Crystal  Space group  Functional  Result
Pd9Te4  P21/c  DFT-r2SCAN  mean Bader charge (Pd) -0.12 e; mean Bader charge (Te) 0.28 e
C12H12BF2N3O  P-1  r²SCAN+rVV10  shear modulus 6.1 GPa; Young's modulus 16.1 GPa; Poisson ratio 0.31; density 1.56 g/cm³; hydrostatic bulk modulus 13.3 GPa; universal anisotropy index 3.7
V2WRh9  P4/mmm  DFT-r2SCAN  states at the Fermi level per eV per atom of its element (V 3d) 0.66; states at the Fermi level per eV per atom of its element (W 5d) 0.37; states at the Fermi level per eV per atom of its element (Rh 4d) 0.47
K2NaNiF6  I4/mmm  r²SCAN+U shifted to the HSE06 gap  refractive index at long wavelengths 1.50; electronic permittivity 2.26; refractive index at 589 nm 1.53; birefringence at long wavelengths 0.058; birefringence at 589 nm 0.064; Abbe number 26
BaCu2GeS4  P3121  DFT-r2SCAN  field gradient Vzz (Ba) 7.34 ×10²¹ V/m²; field gradient's asymmetry (Ba) 0.47; quadrupole coupling size (Ba) 41.9 MHz; highest NQR line (Ba) 21.7 MHz; field gradient Vzz (Cu) -1.93 ×10²¹ V/m²; field gradient's asymmetry (Cu) 0.45
Hf4SiC2Sb  P-6m2  DFT-r2SCAN  states at the Fermi level per eV per atom of its element (Hf 5d) 0.53; states at the Fermi level per eV per atom of its element (Si 3p) 0.31; states at the Fermi level per eV per atom of its element (C 2p) 0.086; states at the Fermi level per eV per atom of its element (Sb 5s) 0.030; states at the Fermi level per eV per atom of its element (Sb 5p) 0.61
CaMgIn2  P4/mmm  DFT-r2SCAN  resistivity times mean free path along worst axis 26.1 ×10⁻¹⁶ Ω m²
Ca4SbAsO  I4mm  r²SCAN + SOC  r2SCAN gap with the coupling 1.37 eV
Fe2Ni5Rh  Pbam  DFT-r2SCAN  net magnetic moment 1.33 μB/atom
CaCuMg14O16  Pmmm  DFT-r2SCAN  electron mass (along a) 1.9 m_e; electron mass (along b) 13 m_e
C4H10O  P1  r²SCAN+rVV10  shear modulus 5.1 GPa; Young's modulus 13.4 GPa; Poisson ratio 0.31; density 1.12 g/cm³; hydrostatic bulk modulus 11.1 GPa; universal anisotropy index 5.8
Cs2Ce2SnS6  C2/m  r²SCAN+rVV10  field gradient Vzz (Cs) -11.9 ×10²¹ V/m²; field gradient's asymmetry (Cs) 0.22; quadrupole coupling size (Cs) 0.988 MHz; highest NQR line (Cs) 0.211 MHz; field gradient Vzz (Sn) -1.45 ×10²¹ V/m²; field gradient's asymmetry (Sn) 0.16